DFT results

crystal; space group; case; functional; defect formation energy at the valence band maximum (q = +1) [eV]
half-Heusler TiCoSb; F-43m; Sb vacancy, in the growth that favours it most; r²SCAN with HSE06 band edges; 4.00